compound & space group & system & theory & remark & result \\
\hline
PbCaSb4O12 & #162 & - & HSE06@PBE & - & calculated band gap 3.63 eV \\
SiO2 & #15 & under uniaxial strain of -1.5% in the [100] direction & GLLB-SC & doubtful & hole effective mass mh* harmonically averaged over directions 3.321 m0 \\